PBEsol on r2SCAN+rVV10 geometries gives an isolated slab with 5 metal-atom layers built from bulk P21/c ZrO₂ in the (1̄11) orientation (after adsorption of 5 H₂O per 44 Å² on each of the two surfaces) (remark: not checked against measurements) an energy relative to the bulk monoclinic (P21/c) phase and free H2O at 0 K of -227.9 meV per cation.
r2SCAN on r2SCAN+rVV10 geometries gives an isolated slab with 4 metal-atom layers built from bulk P21/c HfO₂ in the (001) orientation (after adsorption of 2 H₂O per 26 Å² on each of the two surfaces) (remark: not checked against measurements) an energy relative to the bulk monoclinic (P21/c) phase and free H2O at 0 K of -34.3 meV per cation.
r2SCAN on r2SCAN+rVV10 geometries predicts that a free-standing (100) film of 8 cation layers cut from tetragonal (P42/nmc) Hf0.5Zr0.5O2 (indexed on a 3.6 × 3.6 × 5.2 Å cell, Hf and Zr in alternate planes, with 3 H2O taken up on each face per 37 Å² cell) (remark: not checked against measurements; it may have no barrier to the lower form; only metastable) has an energy relative to the bulk monoclinic (P21/c) phase and free H2O at 0 K of 43.3 meV per cation.